Computed values

| crystal | space group | system | method | remark | energy of substitution [eV] |
|---|---|---|---|---|---|
| Hf2 N3 Na1 | #164 | K_Na, 1 in 4 | vdW-DF3-opt2 | doubtful: it includes the strain energy of another functional's geometry | 0.59 |
| Ir1 Ta1 | #51 | Au_Ir (site 1 of 2), 1 in 12 | DFT (r2SCAN) | - | 1.33 |
| ordered CdS0.6Te0.4 | #8 | Sb_Te, 1 in 6 | PET-OMat-S (machine-learned potential) | - | 1.50 |
| NaHgPO4 | Cmcm | As substituting for O (site 2 of 2), 1 in 16 | DFT (r2SCAN) | - | 5.11 |
| Cr3Ir | Pm-3n | Nb substituting for Cr, 1 in 24 | DFT (r2SCAN) | - | -0.31 |
| Hf2Ni2Si3 | P21/m | Ge substituting for Si (3-fold site), 1 in 12 | DFT-PBEsol | - | 0.52 |
| Co4InSe8 | I-4m2 | Te substituting for Se (3-fold site), 1 in 16 | DFT (LDA) | doubtful: it includes the strain energy of another functional's geometry | 0.23 |
| Al3 As3 In1 P1 | #25 | Pb_In, 1 in 4 | DFT (LDA) | doubtful: it includes the strain energy of another functional's geometry | 1.47 |
| double perovskite Sr2CoTeO6 | - | Mn_Co, 1 in 4 | DFT-PBEsol | - | -1.72 |
| C1 N5 Nb4 Ta2 | #187 | O_N (site 1 of 3), 1 in 20 | hybrid DFT (HSE06) | - | -1.68 |
| Fe5B2Si | I4/mcm | Co substituting for Fe (3-fold site), 1 in 20 | DFT (r2SCAN) | - | 0.11 |
| I2 Rb1 Tl1 | #160 | Cd_Tl, 1 in 7 | hybrid DFT (HSE06) | - | 1.46 |
| Ir3 Mg2 Zr1 | #10 | Ti_Zr, 1 in 8 | DFT-PBEsol | - | 0.04 |
| HfV2B6 | P-31m | Ga substituting for B, 1 in 18 | TM | doubtful: it includes the strain energy of another functional's geometry | 3.72 |
| ordered Y3In0.75Al0.25 | #123 | Sn_In (site 2 of 2), 1 in 6 | DFT-PBEsol | - | -0.69 |
| Mn2B | I4/mcm | V substituting for Mn, 1 in 16 | DFT (r2SCAN) | - | -0.87 |
| zinc tantalate (ZnTa2O6) | #136 | Ir_Zn, 1 in 4 | hybrid DFT (HSE06) | doubtful | 4.12 |
| Cd1 Mg1 S1 Se1 | #6 | Br_S (next to 3 Cd and 1 Mg), 1 in 8 | hybrid DFT (HSE06) | doubtful: it includes the strain energy of another functional's geometry | 1.45 |
| rock-salt lead selenide | - | Zn_Pb, 1 in 16 | DFT (r2SCAN) | - | 0.47 |
| Zr3N4 | R-3m | O substituting for N (3-fold site), 1 in 28 | DFT (LDA) | doubtful: it includes the strain energy of another functional's geometry | -1.80 |
| Ag1 Mo7 | #12 | Li_Ag, 1 in 4 | DFT-PBEsol | - | -0.48 |
| Nb5 S4 | #87 | Cl_S, 1 in 12 | r²SCAN+SOC | doubtful: it includes the strain energy of another functional's geometry | 1.38 |
| CrVO4-type aluminum phosphate | - | Ge_P, 1 in 8 | hybrid DFT (HSE06) | - | 5.66 |
| Ba1 Pd1 Te1 | #194 | Y_Ba, 1 in 8 | DFT (LDA) | doubtful: it includes the strain energy of another functional's geometry | 1.46 |